Computed values

InAlPSb (Pmm2), under biaxial strain of -2% in the (001) plane by LMBJ -> calculated VBM–CBM gap 0.7 eV
ScSn2TaO6 (Amm2) by PET-MAD-S 1.6+D3(BJ) (machine-learned potential) -> polycrystalline shear modulus in the Voigt-Reuss-Hill approximation 40.21 GPa, VRH-averaged elastic modulus E 107.2 GPa, Poisson's ratio (Hill) 0.333, longitudinal wave speed cL in a polycrystal 4.869 km s⁻¹, aggregate shear-wave velocity VS 2.434 km s⁻¹, Debye temperature (elastic) 339.9 K